Computed values

Q: What does r²SCAN+SOC give for ZnRu2Zr (#123)?
A: The density of states within about 0.2 eV of the Fermi energy is 1.054 states/eV per atom and the average Fermi velocity is 3.109 10⁵ m/s.